Computed values

orthorhombic CoCrP₃PdSr (space group Pnnm, #58) | r2SCAN meta-GGA | magnetic moment 0.00 μB per atom
trigonal Co₂Cu₆Ni (space group P3̄m1, #164) | r2SCAN meta-GGA (remark: the magnetic order is undecided) | largest atomic moment 1.96 μB | magnetisation 0.00 T | size of the spin polarisation at Fermi level 0.00 % | lead of parallel spins over the best other order -1 meV per magnetic atom
BaBeO2 (space group Cmce) | r2SCAN meta-GGA | volume 13.0 Å³ per atom
Heusler AlCo₂Ta | DFT (PBEsol) | bulk modulus 220 GPa